First-principles data

With HSE06, we obtain for A-gadolinia ((0001) plane strained biaxially by +1%) (remark: doubtful: the k-points may have missed a band edge, or a crossing of bands) a calculated band gap of 5.46 eV. Experimentally, unstrained Gd2O3 (Ia-3) has a band gap of 5.5 eV.
With LDA, we obtain for HgZn₃S₃Te (Cm, no. 8) (+1.5% strain applied along the [001] axis) a calculated band gap of 0.00 eV.
Calculations on SnSi₅C₆ (P3m1, no. 156) (pressure: 1.5 GPa) with HSE06@PBE yield a calculated band gap of 1.56 eV.
Calculations on tetragonal hafnia (+1.2% strain applied along the [001] axis) with WC yield a calculated band gap of 4.54 eV. Experiment gives unstrained HfO2 (phase not stated) a band gap of 5.93 eV.
Calculations on antifluorite magnesium plumbide (+1.5% strain applied along the [001] axis) with PBEsol yield a calculated band gap of 0.00 eV.
Calculations on LaGe₂TaO₈ (I4̄m2, no. 119) with PBEsol yield a calculated band gap of 2.98 eV.
Calculations on Sn3Ge4Si3 (Cm) with PBE yield a calculated band gap of 0.00 eV.
Calculations on CeHf3Si4 (Pm) (+1% uniaxial strain along [100], other dimensions held) with r2SCAN yield a calculated band gap of 0.00 eV.